First-principles data

According to PET-OMAD-S (machine-learned potential), Sc replacing Y in YIrBi (P31m) (site fraction 1/9) has a substitution energy of 0.4 eV. At the r2SCAN+rVV10 level, the (100) surface of Rb2CrCl4 (I4/mmm) (9.9 Å film) shows a work function of 3.2 eV. According to DFT (PBEsol), Zn replacing Al (next to 9 Al and 3 Pt) in PtCu₃Al₃ (R3m) (site fraction 1/12) has a density of states within about 0.4 eV of the Fermi level of 0.343 states/eV per atom. At the DFT (PBEsol) level, a neutral La-site vacancy in La₂Cu₂GeSn (P6̄m2) (24-atom host supercell, chemical potentials taken from the elemental phases) shows a defect formation energy of 3.9 eV. At the r2SCAN meta-GGA level, a neutral Te vacancy (site 3 of 5) in Pb2Sn8Se5Te5 (P1) (40-atom cell) shows a mean outward shift of the defect site's first shell of neighbours of -0.288 Å and a largest shift of a host atom of 1.082 Å. At the DFT (PBEsol) level, the (001) surface plane of CsTiTe₂ (C2/c) (5.9 Å slab) shows an electron affinity of 3.7 eV. According to HSE06 hybrid DFT, a neutral vanadium-on-Nb antisite (next to 4 Mo and 4 Nb) in Nb₂VMo (F4̄3m) (32-site supercell) has a density of states within about 0.4 eV of the Fermi level of 0.983 states/eV per atom. According to HSE06 hybrid DFT, CsK2CoO2 (I4/mmm) has a theoretical widest gap near the Fermi level of 2.501 eV, a theoretical gap between filled and empty levels of 2.501 eV and a largest spin moment on one atom of 1.862 μB.